Q: What does GAM give for ordered PdS0.5Se0.5 (No. 115)?
A: The lowest optical phonon frequency at Γ (imaginary shown as negative) is 85.43 1/cm.

Q: What does HSE06 give for Sc4TiCd5 (P4/mmm) (+1% biaxial strain in the (110) plane)?
A: The DOS within ~0.2 eV of EF is 0.538 states/eV per atom, the spin polarization near the Fermi level is -5.29 % and the largest on-site spin moment is 1.182 μ_B.

Task: estimate the r²SCAN+rVV10 result for In4S2Se3Te (Pm) (remark: doubtful: the gap is so narrow that the bands may be inverted).
Answer: average electron effective mass 0.31 m_0

Task: estimate the PBEsol+D3(BJ) result for C6H4ClN3 (No. 2) (pressurized to 0.5 GPa).
Answer: theoretical bandgap 2.74 eV

Task: estimate the r2SCAN result for intermetallic Pt4Co4Ga (No. 139).
Answer: volume per atom 13.4 Å3/atom

Q: What does rMS-RPBEl give for Fe2CoGe (F-43m) (+2% uniaxial strain along [001])?
A: The DOS within ~0.2 eV of EF is 0.434 states/eV per atom, the mean Fermi speed is 4.006 10⁵ m/s, the spin polarization near the Fermi level is 34.62 % and the largest on-site spin moment is 2.705 μ_B.

Task: estimate the MACE-MPA-0 (machine-learned potential) result for Sn2Pb4Se5Te (No. 156).
Answer: volume per atom 30.2 Å3/atom

Q: What does r2SCAN give for Ni2CoWMoSi4 (No. 5) (pressurized to 4 GPa)?
A: The unit-cell edge length a is 6.644 Å, the b lattice parameter is 12.08 Å, the c-axis lattice parameter is 6.647 Å, the density is 7.701 g cm⁻³, the mean NN distance is 2.315 Å and the shortest Co–neighbor distance in the first coordination shell is 2.266 Å.

Task: estimate the r2SCAN result for the strontium mercury germanide Sr2HgGe (No. 221).
Answer: density 6.248 g cm⁻³, mean NN distance 3.301 Å and unit-cell edge length a 7.812 Å

Q: What does r2SCAN give for the manganese cadmium oxide Mn3CdO4 (No. 166)?
A: The bulk elastic modulus is 161 GPa.

Q: What does PBEsol give for intermetallic TiAuAl (No. 194) (+0.75% (10-10) biaxial strain)?
A: The DOS within ~0.2 eV of EF is 0.925 states/eV per atom, the strain energy is 1.441 meV atom⁻¹ and the mean in-plane stress (negative in compression) is 1.776 GPa.

Q: What does PBEsol give for the cadmium lead telluride CdPbTe2 (No. 123)?
A: The Debye temperature from elastic constants is 181.8 K.

Task: estimate the HSE06 result for Pb3MgSe2Te2 (No. 160).
Answer: theoretical bandgap 0.94 eV

Task: estimate the HSE06 result for Zn4PbS3Se2 (No. 44).
Answer: formation energy from the elements -0.77 eV/atom

Q: What does r2SCAN give for intermetallic VRhCoIr (No. 47) (+1.6% (001) biaxial strain)?
A: The volume per atom is 12.9 Å3/atom.

Q: What does PET-OMAD-S (machine-learned potential) give for Hg4S2SeTe (No. 115) (remark: without LO-TO splitting)?
A: The top zone-centre optical mode is 230 1/cm.

Q: What does MACE-MPA-0 (machine-learned potential) give for the yttrium gallium nitride YGaN2 (No. 164) (remark: without LO-TO splitting)?
A: The top zone-centre optical mode is 575 1/cm.

Task: estimate the HSEsol result for intermetallic Pd2AuSn (No. 123) (remark: doubtful: it relaxed to a cell whose proportions differ from the given one's by over 8%; without LO-TO splitting).
Answer: top zone-centre optical mode 181 1/cm

Q: What does PBEsol give for TaNb2Cr2N5 (Imm2)?
A: The volume per atom is 9.8 Å3/atom.

Task: estimate the LDA result for intermetallic Fe3Rh2 (No. 123) (remark: doubtful: it includes the strain energy of another functional's geometry).
Answer: formation energy from the elements 0.08 eV/atom

Q: What does PET-OMat-S+D3(BJ) (machine-learned potential) give for alpha-Hg2MoO4 (C2/c)?
A: The volume per atom is 16.6 Å3/atom.

Q: What does r2SCAN give for Al3Co3Nb2TaLi3 (No. 9) (remark: doubtful: the gap is so narrow that the bands may be inverted)?
A: The average electron effective mass is 1.89 m_0.

Task: estimate the PBEsol result for Y3N2 (R-3m).
Answer: DOS within ~0.2 eV of EF 0.643 states/eV per atom

Task: estimate the PET-OMat-S (machine-learned potential) result for TaNb5C6 (Amm2) (remark: without LO-TO splitting).
Answer: top zone-centre optical mode 620 1/cm

Q: What does HSE06 give for the copper chromium telluride CuCrTe2 (No. 8) (remark: not the ground state)?
A: The theoretical bandgap is 0.00 eV.

Task: estimate the PBEsol result for CdZnCs4Sb2H2 (No. 6).
Answer: volume per atom 35.9 Å3/atom

Q: What does HSE06+D3 give for KSbI4 (No. 12) (+1.5% (100) biaxial strain)?
A: The volume per atom is 45.0 Å3/atom.

Q: What does LDA give for C6H7N3OS (No. 14) (pressurized to 1 GPa)?
A: The theoretical direct gap Eg,dir is 2.337 eV.

Q: What does GLLB-SC give for a sheet of PbFBr?
A: The theoretical bandgap is 5.38 eV.

Q: What does r2SCAN give for the iridium nickel silicide IrNi2Si4 (No. 166)?
A: The elastic stiffness constant C33 is 381.7 GPa, the elastic stiffness constant C44 is 103.2 GPa, the Voigt-Reuss-Hill Poisson ratio ν_VRH is 0.315, the longitudinal sound velocity vl (polycrystalline) is 6.108 km s⁻¹, the polycrystalline shear wave velocity is 3.178 km s⁻¹ and the Debye temperature from elastic constants is 444.8 K.

Task: estimate the MACE-MPA-0 (machine-learned potential) result for the strontium cobalt germanide Sr2CoGe (No. 160).
Answer: elastic stiffness constant C44 6.49 GPa and Voigt-Reuss-Hill Poisson ratio ν_VRH 0.324

Q: What does MACE-MPA-0 (machine-learned potential) give for intermetallic Ta2Nb4FeIr (No. 6) (remark: without LO-TO splitting)?
A: The top zone-centre optical mode is 224 1/cm.